Calculated properties

1. the gas-phase ligand exchange SiH(CH2CH3)2(CH3) + Zn(C2H5)2 → SiH(CH2CH3)3 + Zn(C2H5)(CH3): PBE0-D3(BJ)//ωB97X-D3(BJ) (remark: not checked against measurements) activation enthalpy at 298 K (from separated reactants, singlet path) 171.0 kJ/mol
2. homogeneous gas-phase protolytic reaction between AlH(CH3)(OH) and H2O producing AlH(OH)2 and CH4: r2SCAN-D4//ωB97X-D3(BJ) (remark: the same calculation in ωB97M-V missed its lab check on activation energies) activation enthalpy at 298 K (from separated reactants, singlet path) -27.5 kJ/mol
3. the gas-phase silylation HfCl4 + Si2Cl6 → Hf(SiCl3)Cl3 + SiCl4: ωB97M-V//ωB97X-D3(BJ) (remark: not checked against measurements) activation enthalpy at 298 K (from separated reactants, singlet path) 176.9 kJ/mol
4. homogeneous gas-phase protolytic reaction between SiHCl3 and CH3CH2OH producing SiCl3OCH2CH3 and H2: PW6B95-D3(BJ)//ωB97X-D3(BJ) (remark: the same calculation in ωB97M-V missed its lab check on activation energies) activation enthalpy at 298 K (from separated reactants, singlet path) 107.6 kJ/mol
5. homogeneous gas-phase protolytic reaction between GeCl2F2 and HF producing GeClF3 and HCl: r2SCAN-D4//ωB97X-D3(BJ) (remark: the same calculation in ωB97M-V missed its lab check on activation energies) activation enthalpy at 298 K (from separated reactants, singlet path) 72.6 kJ/mol
6. homogeneous gas-phase protolytic reaction between BCl2OCH3 and CH3OH producing BCl(OCH3)2 and HCl: ωB97M-V//ωB97X-D3(BJ) (remark: this method missed its lab check on activation energies) activation enthalpy at 298 K (from separated reactants, singlet path) 18.6 kJ/mol
7. gas-phase formation of AlH3 and SiH3CH2CH3 from AlH2(C2H5) and SiH4 via ligand exchange: PW6B95-D3(BJ)//ωB97X-D3(BJ) (remark: not checked against measurements) activation enthalpy at 298 K (from separated reactants, singlet path) 75.0 kJ/mol
8. bimolecular gas-phase insertion step SiCl2 + SiH(CH3)3 → CH3Si(CH3)2SiHCl2: ωB97M-V//ωB97X-D3(BJ) (remark: this method missed its lab check on activation energies) activation enthalpy at 298 K (from separated reactants, singlet path) 54.9 kJ/mol
9. the gas-phase ligand exchange WH3Br2 + SiH4 → WH4Br + SiH3Br: PW6B95-D3(BJ)//ωB97X-D3(BJ) (remark: not checked against measurements; the saddle lies below the separated products; strong spin-orbit coupling is left out) activation enthalpy at 298 K (from separated reactants, doublet path) 49.1 kJ/mol
10. homogeneous gas-phase protolytic reaction between Ta(OH)F4 and H2O producing Ta(OH)2F3 and HF: CCSD(T)//ωB97X-D3(BJ) (remark: the same calculation in ωB97M-V missed its lab check on activation energies; the saddle lies below the separated products; its basis overbinds saddles with such heavy atoms, so the barrier is probably too low) activation enthalpy at 298 K (from separated reactants, singlet path) 8.5 kJ/mol
11. the gas-phase reaction MoH2Cp2 + SiH(NH2)3 → MoH3Cp + Si(NH2)3(cyclo[CHCHCHCHCH]), second reactant: a molecular model of a hydride on nitride; surface modeled: silicon nitride: PW6B95-D3(BJ)//ωB97X-D3(BJ) (remark: not checked against measurements; the saddle lies below the separated products; another of the model's groups binds in the highest saddle, which may lie too low) activation enthalpy at 298 K (from separated reactants, singlet path) 203.9 kJ/mol
12. homogeneous gas-phase protolytic reaction between Ta(CH3)Cl2F2 and HF producing TaCl2F3 and CH4: PW6B95-D3(BJ)//ωB97X-D3(BJ) (remark: the same calculation in ωB97M-V missed its lab check on activation energies) activation enthalpy at 298 K (from separated reactants, singlet path) 12.5 kJ/mol
13. gas-phase protolysis Pt(CH3)(NH2)2Cp + NH3 → Pt(NH2)3Cp + CH4: PW6B95-D3(BJ)//ωB97X-D3(BJ) (remark: the same calculation in ωB97M-V missed its lab check on activation energies) activation enthalpy at 298 K (from separated reactants, singlet path) 176.7 kJ/mol
14. homogeneous gas-phase protolytic reaction between SnH2(CH3)2 and H2 producing SnH3(CH3) and CH4: r2SCAN-D4//ωB97X-D3(BJ) (remark: the same calculation in ωB97M-V missed its lab check on activation energies) activation enthalpy at 298 K (from separated reactants, singlet path) 259.5 kJ/mol
15. gas-phase protolysis MoH2Cp2 + (CH3)3CNH2 → MoH((CH3)3CNH)Cp2 + H2: PW6B95-D3(BJ)//ωB97X-D3(BJ) (remark: the same calculation in ωB97M-V missed its lab check on activation energies) activation enthalpy at 298 K (from separated reactants, singlet path) 271.4 kJ/mol
16. gas-phase abstraction from GaF3 by SiCl3 to form GaF2 and SiCl3F: PBE0-D3(BJ)//ωB97X-D3(BJ) (remark: the same calculation in ωB97M-V missed its lab check on activation energies) activation enthalpy at 298 K (from separated reactants, doublet path) -29.9 kJ/mol